Calculated properties

crystal	system	functional	remark	log10 rate constant (cm3 molecule-1 s-1, 100 °C, high-P limit)	log10 rate constant (cm3 molecule-1 s-1, 200 °C, high-P limit)	log10 rate constant (cm3 molecule-1 s-1, 300 °C, high-P limit)	log10 rate constant (cm3 molecule-1 s-1, 400 °C, high-P limit)
gas-phase reaction Rh(hfac)(CO)2 + HCl → RhCl(CO)2 + Hhfac	Hhfac: hexafluoroacetylacetone (enol), hfac: hexafluoroacetylacetonate	transition-state theory with Eckart tunneling on PBE0-D3(BJ)//ωB97X-D3(BJ)	the same calculation in ωB97M-V missed its lab check on rates	-20.6	-18.9	-17.8	-17.0
gas-phase ligand-exchange reaction IrCl(CO)3 + SiH3N(CH3)2 → Ir(N(CH3)2)(CO)3 + SiH3Cl	-	transition-state theory with Eckart tunneling on PW6B95-D3(BJ)//ωB97X-D3(BJ)	not checked against measurements	-22.1	-20.8	-20.0	-19.4
gas-phase ligand-exchange reaction ScBr3 + SiCl4 → ScBr2Cl + SiBrCl3	-	transition-state theory with Eckart tunneling on PBE0-D3(BJ)//ωB97X-D3(BJ)	not checked against measurements	-20.1	-19.0	-18.2	-17.6
gas-phase ligand-exchange reaction RuF5 + GeH4 → RuHF4 + GeH3F	-	transition-state theory with Eckart tunneling on CCSD(T)//ωB97X-D3(BJ)	not checked against measurements; overstated, as the saddle lies below the reactants; its basis overbinds saddles with such heavy atoms, so the barrier is probably too low	-9.5	-9.5	-9.7	-10.0